OH-terminated amorphous SiO2 (4.1 OH nm⁻²), band of the Si-O stretch of OH bonded to Si (mixed with the motion of the slab's own bonds; 3 modes per cell), 1.5 nm² surface cell; PBEsol (remark: one small patch, and a learned potential made the glass); average interatomic distance in the bonds that stretch 1.636 angstrom
a-InGaZnO4 model prepared by cooling at 270 K/ps, O atom (bonded to 1 Ga and 3 Zn; 2.53 Å from the defect) at an O vacancy holding two H (charge 0; as two H on metals; the missing O was bonded to 1 In, 1 Ga and 2 Zn; nearest metals Ga at 1.8 Å, Zn at 2.0 Å, In at 2.2 Å, Zn at 2.3 Å and In at 3.6 Å); LAK on r2SCAN geometries (remark: such values missed their lab check; a learned potential made the glass; the sign means little, as η is near 1); ¹⁷O quadrupolar coupling constant C_Q -2.06 MHz
gaseous Si(NMe2)⁻, triplet, anion of: (dimethylamido)silicon; ωB97X-D3(BJ) (remark: a ground state's spin is unsure); d(Si–N) 1.809 angstrom
aqueous conversion of [FeCl2(OH)(H2O)2] (distorted trigonal bipyramidal, sextet) to [FeCl2(OH)(H2O)3] (octahedral, sextet), equation balanced using liquid H2O; r2SCAN-D4/SMD//B3LYP-D4 with no outer waters (remark: not checked against measurements); ΔG° at 25 °C 6.2 kJ mol⁻¹
Re/h-BN free-standing monolayer with a pentagon-heptagon grain boundary, tilt angle 21.8°, homoelemental B-B bonds (one Re atom), adsorption site on approach from below; r2SCAN+rVV10 (remark: this method missed its lab check); vertical displacement from the sheet midplane, upward positive -1.32 angstrom
bare W(110) surface, reaction Hf(NEtMe)4 → C12H31HfN4* + H* (by C-H scission; Hf(NEtMe)4 = tetrakis(ethylmethylamido)hafnium) at a full inhibitor layer of acetylacetone (enol) (bound by Hacac → C5H7O2* + ½ H2; 2.7 per nm²), less one molecule per cell,, supercell area 1.48 nm², p_gas = 10 Pa; transition-state theory on r2SCAN+rVV10 (remark: not checked against measurements; an unconfirmed saddle; assumes that the H is carried off; other bonds change too; with estimated vibrations); log10 of the site-normalised net rate (s⁻¹) at 150 °C, parallel reactions not considered -0.1; log10 of the site-normalised net rate (s⁻¹) at 250 °C, parallel reactions not considered -1.5; log10 of the site-normalised net rate (s⁻¹) at 350 °C, parallel reactions not considered -2.4
Al(CH3)2Cl on the mixed aluminum/nickel-terminated NiAl (110) surface; RPBE//rev-vdW-DF2 (remark: the same calculation in rev-vdW-DF2 missed its lab check); ΔE_ads (negative for stable adsorption) -0.26 eV; reaction energy to form it from solid aluminum and gaseous CH4, HCl and H2 -0.01 eV
the first intermediate in the aqueous cleavage of the Si-N bond of Si(NH2)3-NHSi(NH2)3 (a cluster model of silicon nitride) by water (helped by H3PO4), 3 further explicit waters, etchant at 1 mol/L, associative path; at this point: adduct; ωB97M-V/SMD//B3LYP-D4; Wiberg bond index of the Si–N bond to the leaving group 0.68; net atomic charge of the silicon centre from intrinsic atomic orbitals 1.71 e; intrinsic atomic orbital (IAO) charge of the departing nitrogen -1.20 e; Wiberg bond order (WBO) of the new silicon–oxygen bond 0.42
amorphous indium gallium oxide with an atomic In:Ga ratio of 1:5, O atom (bonded to 1 In and 3 Ga; 3.89 Å from the defect) at interstitial H (charge +1; as a hydroxyl; nearest metals Ga at 2.4 Å, Ga at 2.6 Å, In at 2.7 Å, Ga at 2.9 Å and Ga at 3.6 Å); r2SCAN (remark: not checked against measurements; a learned potential made the glass; without the cell's charged background, about 0.2 eV higher per unit of positive charge; with the core hole its sign may differ); O 1s binding energy shift without final-state effects, relative to the O average in the defect-free film -0.24 eV; O 1s BE shift (initial state only, same atom, defective minus pristine) 0.11 eV
ScF3(100) surface at its five-coordinated site, reaction Sc(Me2amd)2* + F* + H(Me2amd)(g) → Sc(Me2amd)3* + HF(g) (Me2amd = N,N'-dimethylacetamidinate) at a top Sc atom (originally bonded to 5 F), 1.62 nm² supercell; rev-vdW-DF2//r2SCAN+rVV10 (remark: not checked against measurements; a state may be metastable; crowded by its periodic images; includes a rearrangement of the surface); ΔE_uptake of the ligand 0.94 eV
Si-terminated C54-TiSi2(111) with one outermost-layer Si atom replaced by C, cell edges a₀ < b₀ < c₀, C sits off the site in the optimized structure; BEEF-vdW on rescaled rev-vdW-DF2 geometries (remark: the same calculation in rev-vdW-DF2 missed its lab check on pure metals; the clean surface is partly reconstructed); formation energy of substitutional C at the Si site with respect to CH4(g) − 2 H2(g) and Si(s) 2.28 eV; seg. energy (ref. like site at depth 4.4 Å, negative favors this site) -1.72 eV
Pd5AgP (space group P4/mmm, #123), orientation-averaged, single crystal, diffuse surface scattering (p = 0); RPBE + a Boltzmann size-effect model (remark: not checked against measurements; its bulk resistivity comes from a calculation that missed its lab check); 295 K resistivity of a square nanowire, 5 nm × 5 nm cross-section 38.4 μΩ·cm; 295 K resistivity of a square nanowire, 10 nm × 10 nm cross-section 24.7 μΩ·cm; 295 K resistivity of a square nanowire, 20 nm × 20 nm cross-section 17.8 μΩ·cm; 295 K resistivity of a square nanowire, 50 nm × 50 nm cross-section 13.7 μΩ·cm